Hf2N4ScZr in P2/m, monoclinic, sulfur-on-nitrogen substitution (next to 3 Hf, 1 Sc and 2 Zr), 1 in 16
functional: r2SCAN+D3(BJ)-ATM
ΔE_sub: 2.55 eV

(110)-oriented Ni7Zn3 surface in C2/m, monoclinic, 10.3 Å film
functional: hybrid DFT (HSE06)
near-Fermi-level density of states (DOS, window half-width ≈ 0.2 eV): 0.219 states/eV per atom
spin polarisation in the vicinity of the Fermi level: -3.39 %
largest local magnetic moment (spin contribution): 0.967 μB

(100)-oriented Br2Li4O surface in I4/mmm, tetragonal, 9.7 Å film
functional: DFT (r2SCAN)
IP: 5.86 eV

AgBrCl5KRe in P1, triclinic
functional: DFT (r2SCAN)
largest local magnetic moment (spin contribution): 2.469 μB
energy of mixing ΔE_mix (reference states: KAgReCl6 and KAgReBr6, both in space group P312): -1.075 meV per atom
mh* (harmonic average over directions): 2.700 m₀

Mn4GaC2As in P-6m2
functional: PET-OMat-S (machine-learned potential)
C44: 54.98 GPa
Poisson's ratio (Voigt–Reuss–Hill average): 0.349
longitudinal wave velocity of the polycrystalline aggregate: 6.110 km s⁻¹
polycrystalline shear wave velocity: 2.939 km s⁻¹
Debye temperature from elastic constants: 437.7 K

Pt5SSe7Te2 in P-1, triclinic, far pair
functional: vdW-DF2
remark: doubtful: it includes the strain energy of another functional's geometry
defect pairing energy (negative when pairing is favourable): -0.010 eV

(100)-oriented Al2GaMn surface in I4/mmm, tetragonal, 3.7 Å film
functional: PBEsol+SOC
remark: doubtful: it includes the strain energy of another functional's geometry
E_surf: 1.50 J m-2

B2 NiAl in Pm-3m, Ru substituting for Ni, 1 in 16
functional: DFT (r2SCAN)
cell parameter a: 2.871 Å
mean dopant-site bond length (CN = 8): 2.520 Å
relative variation of the volume per atom: 1.034 %